Simulation summary

1. TaSi₃C₄ (P4̄3m, cubic): BLYP (remark: doubtful: it includes the strain energy of another functional's geometry) energy of mixing from SiC and TaC in the F-43m structure 327.0 meV/atom